{"compound": "B4NPAs2", "space_group": "P-42m", "method": "PET-OMat-S (machine-learned potential)", "G_VRH [GPa]": 142.4, "Hill-averaged Young's modulus [GPa]": 331.4, "elastic modulus C11 [GPa]": 330.6, "elastic modulus C12 [GPa]": 79.72, "elastic modulus C13 [GPa]": 84.21, "elastic modulus C33 [GPa]": 322.1}